r2SCAN gives tetragonal LaPd₂ZnAl in P4/nmm, #129 a shear modulus μ of 16 GPa and a Young's modulus of elasticity of 47 GPa.
r2SCAN gives triclinic BaGaSi₅O₂N₇ in P1, #1 a shear modulus μ of 88 GPa and a Young's modulus of elasticity of 222 GPa.
r2SCAN predicts that MnAlGe in Fdd2 has a shear modulus μ of 73 GPa and a Young's modulus of elasticity of 170 GPa.
r2SCAN predicts that cubic AgAl₅S₈ in F4̄3m, #216 has a shear modulus μ of 36 GPa and a Young's modulus of elasticity of 97 GPa.
r2SCAN predicts that MnCuAl2 in I4/mmm has a shear modulus μ of 47 GPa and a Young's modulus of elasticity of 123 GPa.
r2SCAN gives monoclinic Sc₄GaTe₃ in P2/c, #13 a shear modulus μ of 39 GPa and a Young's modulus of elasticity of 97 GPa.
r2SCAN gives La2MnSb4 in P-4m2 a shear modulus μ of 26 GPa and a Young's modulus of elasticity of 68 GPa.
r2SCAN predicts that orthorhombic MgRhGe₂ in Cmcm, #63 has a shear modulus μ of 50 GPa and a Young's modulus of elasticity of 130 GPa.
r2SCAN gives MgSiO3 in P-1 a shear modulus μ of 53 GPa and a Young's modulus of elasticity of 134 GPa. Measurements on MgSiO3 (enstatite, orthorhombic pyroxene) find a shear modulus of 75.7 GPa (298 K, isotropic average). Measurements on MgSiO3 (phase not stated) find a Young's modulus of 90 GPa (ceramic).
r2SCAN predicts that cubic Cs₂TaCl₆ in Fm3̄m, #225 has a shear modulus μ of 5 GPa and a Young's modulus of elasticity of 13 GPa.
r2SCAN gives NiAs-type ScTe a shear modulus μ of 37 GPa and a Young's modulus of elasticity of 94 GPa.
r²SCAN+U gives rhombohedral Mg₄VO₅ in R3̄m, #166 a shear modulus μ of 129 GPa and a Young's modulus of elasticity of 309 GPa.